{"formula": "clean β-Si3N4(0001) slab", "case": "surface Si atom (bonded to 3 N, and to Cl of the adsorbate; 0.2 Å below the adsorbate-free surface's top heavy atom) beside the adsorbed product of the step HfCl4 → HfCl3* + Cl*, surface concentration Γ = 0.67 nm⁻²", "xc": "r2SCAN+rVV10", "remark": "the surface is metastable, as it has a lower form; the product may have lower forms", "shortest bond length Si-N [Å]": 1.63, "longest bond length Si-N [Å]": 1.79, "bond length Si-Cl (to the adsorbate) [Å]": 2.06}